First-principles data

We ran revTPSS on SnGeC$_4$Si$_2$ [I$\bar{4}$, No. 82] (remark: doubtful: it includes the strain energy of another functional's geometry) and found that its energy of mixing from SnGe5Si2 and SnC5Si2 in the I-4 structure is -258.4 meV/atom.